Calculated properties

Calculations on Cs2TlPu3O12 (C2/m) with r²SCAN yield a calculated energy gap of 0.69 eV.
Calculations on Tl4BiCl7 (C2/m) with r2SCAN+rVV10 yield a calculated energy gap of 2.09 eV.
With r²SCAN, we obtain for Ba3Pd2Sn2 (Pbcm) a calculated energy gap of 0.00 eV.
Calculations on AgMn4S8 (F-43m) with HSE yield a calculated energy gap of 0.00 eV.